Calculated properties

Compound & Symmetry & Functional & Remark & Result & expt. \\
\hline
P-6m2 MoP(10-11) on Fm-3m MgO(100) & - & r²SCAN+rVV10 with HSE06 band edges & this method failed a lab check: a barrier's change between two metals on one substrate & n-type SBH 3.36 eV; p-type SBH 3.33 eV & - \\
Mo(100)/YPO$_4$(110) interface & - & r²SCAN+rVV10 & - & minimum distance across the interface d$_{min}$ 2.18 Å; interfacial dipole energy 0.292 eV & - \\
Al(100)/RbF(100) interface & - & r²SCAN+rVV10 & this method failed a lab check: work of separation & work of separation W$_{sep}$ 0.210 J m⁻² & - \\
FeAl & P4/mmm & r2SCAN meta-GGA & - & elastic shear modulus 57 GPa; tensile modulus 146 GPa & FeAl (Pm-3m): Young's modulus 260 GPa \\
interface between Ba and CdSe(0001) & - & r²SCAN with HSE06 band edges & this method failed a lab check: a barrier's change between two contacts on one III–V crystal; this method failed a lab check: a barrier's change between two nitrides or other such compounds on Si or Ge & n-type SBH -0.444 eV; p-type SBH 1.86 eV & - \\
Li$_2$Te(111) covered by PtSb(10$\bar{1}$1) & - & r²SCAN+rVV10 with HSE06 band edges & this method failed a lab check: a barrier's change between two metals on one substrate & n-type SBH 1.77 eV; p-type SBH 1.15 eV & - \\
Zn0.3125Cd0.6875Se/Cd0.25Mg0.75S0.3125Se0.6875 on InP(001) & - & HSE06+SOC & - & barrier height for electrons going from Zn$_{0.3125}$Cd$_{0.6875}$Se to Cd$_{0.25}$Mg$_{0.75}$S$_{0.3125}$Se$_{0.6875}$ 0.730 eV; barrier height for holes going from Zn$_{0.3125}$Cd$_{0.6875}$Se to Cd$_{0.25}$Mg$_{0.75}$S$_{0.3125}$Se$_{0.6875}$ 0.749 eV; calculated band gap of Zn$_{0.3125}$Cd$_{0.6875}$Se 1.56 eV; calculated band gap of Cd$_{0.25}$Mg$_{0.75}$S$_{0.3125}$Se$_{0.6875}$ 3.04 eV & - \\
interface between Ag and InAs(110) & - & r2SCAN meta-GGA & - & specific interfacial energy 0.700 J m⁻² & - \\
Fm-3m NaF(100) on P42/mbc PdSe(001) & - & r²SCAN+rVV10 & - & work of separation W$_{sep}$ 0.359 J m⁻²; minimum distance across the interface d$_{min}$ 2.23 Å; interfacial dipole energy -1.10 eV & - \\
ZnTiO$_3$(10$\bar{1}$4)/ZnWO$_4$(110) heterojunction & - & r²SCAN+rVV10 with HSE06 band edges & - & barrier height for holes going from ZnTiO$_3$ to ZnWO$_4$ 0.570 eV; barrier height for electrons going from ZnWO$_4$ to ZnTiO$_3$ 0.983 eV & - \\
TiO$_2$(110) (P4$_2$/mnm) covered by Zr$_2$Si(101) & - & r²SCAN+rVV10 with HSE06 band edges & this method failed a lab check: a barrier's change between two metals on one substrate & n-type SBH 0.386 eV; p-type SBH 2.99 eV & - \\
CoHf–a-HfSiO$_4$ interface & - & r²SCAN with HSE06 band edges & a learned potential made the glass; doubtful & p-type SBH 4.93 eV & - \\
P42/mnm MgF2(101) on Pnma BaCO3(100) & - & r²SCAN+rVV10 & - & work of separation W$_{sep}$ 0.833 J m⁻²; minimum distance across the interface d$_{min}$ 2.04 Å; interfacial dipole energy 1.17 eV & - \\
BaO(100)/LiF(100) interface & - & r²SCAN+rVV10 & - & work of separation W$_{sep}$ 0.630 J m⁻²; minimum distance across the interface d$_{min}$ 2.01 Å; interfacial dipole energy -0.999 eV & - \\
TiN(100)/LiF(100) interface, fit 2 & - & r²SCAN+rVV10 & this method failed a lab check: work of separation & work of separation W$_{sep}$ 0.445 J m⁻² & - \\
PbI$_2$(0001) [4H polytype]/MgB$_7$(001) interface & - & r²SCAN+rVV10 & - & work of separation W$_{sep}$ 0.410 J m⁻²; minimum distance across the interface d$_{min}$ 2.32 Å; interfacial dipole energy -0.146 eV & - \\
P-3m1 MgO2H2(0001) on F-43m ZnSe(110) & - & r²SCAN+rVV10 & - & work of separation W$_{sep}$ 0.202 J m⁻²; minimum distance across the interface d$_{min}$ 2.66 Å; interfacial dipole energy -0.159 eV & - \\
TbAs(100)/CaS(100) interface & - & r²SCAN+rVV10 & this method failed a lab check: work of separation & work of separation W$_{sep}$ 1.43 J m⁻² & - \\
Fm-3m KCl(100) on Immm CsS(011) & - & r²SCAN+rVV10 & - & work of separation W$_{sep}$ 0.195 J m⁻²; minimum distance across the interface d$_{min}$ 3.38 Å; interfacial dipole energy 0.613 eV & - \\
InGaAs (68.75% In)–In$_{0.625}$Al$_{0.25}$Ga$_{0.125}$As heterointerface on a (001) In$_{0.75}$Al$_{0.25}$As substrate & - & HSE06+SOC & - & barrier height for electrons going from In$_{0.6875}$Ga$_{0.3125}$As to In$_{0.625}$Al$_{0.25}$Ga$_{0.125}$As 0.292 eV; barrier height for holes going from In$_{0.6875}$Ga$_{0.3125}$As to In$_{0.625}$Al$_{0.25}$Ga$_{0.125}$As 0.122 eV; calculated band gap of In$_{0.6875}$Ga$_{0.3125}$As 0.405 eV; calculated band gap of In$_{0.625}$Al$_{0.25}$Ga$_{0.125}$As 0.819 eV & - \\
NaF(100)/rhombohedral Ga$_2$O$_3$(01$\bar{1}$2) heterojunction & - & r²SCAN+rVV10 with HSE06 band edges & - & barrier height for holes going from NaF to Ga$_2$O$_3$ -2.38 eV; barrier height for electrons going from Ga$_2$O$_3$ to NaF 1.82 eV & - \\
ordered Ba$_{1.5}$Sr$_{0.5}$PbTiO$_6$ & #148 & HSE06 hybrid DFT & - & calculated band gap with SOC 3.09 eV & - \\
BaF$_2$(110)/ScTaO$_4$(110) heterojunction, fit 2 & - & r²SCAN+rVV10 with HSE06 band edges & - & barrier height for holes going from BaF$_2$ to ScTaO$_4$ -2.78 eV; barrier height for electrons going from ScTaO$_4$ to BaF$_2$ 0.265 eV & - \\
Nb$_2$PS & #187 & r2SCAN meta-GGA & - & relative mass increase Δm/m$_0$ for the first Al uptake step 2.2 % & - \\